Simulation summary

Crystal	Symmetry	Theory	Remark	ΔH_f [eV/atom]	observed
Ge₂Ga₂S₅	P3̄m1, no. 164	PBE	doubtful: it includes the strain energy of another functional's geometry	-0.38	-
NiAg3In8	C2	PET-OMat-S (machine-learned potential)	-	-0.03	-
Zn2Ta2VO8	C2/c	PBE+U	-	-2.70	-
InTaSe₄	Cmmm, no. 65	r2SCAN+SOC	doubtful: it includes the strain energy of another functional's geometry	-0.60	-
Ho₅Eu₃FeGa₃	P6₃mc, no. 186	PBE+U	-	-0.22	-
ZrV2H4	I41/a	MS2	doubtful: it includes the strain energy of another functional's geometry	-0.39	-
ScInAlN₃	I4mm, no. 107	LDA	-	-1.15	-
In₄SeS₃	P1, no. 1	PET-OMAD-S+D3(BJ) (machine-learned potential)	-	-0.58	-
GeSSe	P3m1, no. 156	rev-vdW-DF2	-	-0.23	-
AuBiNH	R3m	vdW-DF	-	0.65	-
NbRu₂Al	Fm3̄m, no. 225	PBE	-	-0.64	-
cubic NbN	-	LDA	-	-1.44	NbN (phase not stated): formation enthalpy -237.42 kJ/mol (298 K)
MnZnO₂	P1, no. 1	PBE	-	-1.39	-
ScInN₂	R3̄m, no. 166	LAK	-	-1.01	-
MnFeCo3Ni3	P-4m2	PBE	-	-0.02	-
Cs₂HgSe₂	Pbam, no. 55	PBEsol	-	-0.87	-
Pt2CoNiSi4	Pm	LDA	doubtful: it includes the strain energy of another functional's geometry	-0.71	-
InNbO₄	I4̄m2, no. 119	r2SCAN+rVV10	doubtful: it includes the strain energy of another functional's geometry	-2.50	-
TiWCN	R3m, no. 160	r2SCAN	-	-0.80	-
InGa₃As₄	P4̄m2, no. 115	PET-OMat-S+D3(BJ) (machine-learned potential)	-	-0.25	-
Cd2ZnSSe2	I-4m2	LDA	doubtful: it includes the strain energy of another functional's geometry	-0.59	-
Ba3AlNbO7	I4mm	PBEsol	-	-2.95	-
BaLa2HfO6	P4/mmm	PBEsol	-	-2.41	-
Zr2GeSiO8	Cmmm	r2SCAN	doubtful: it includes the strain energy of another functional's geometry	-2.86	-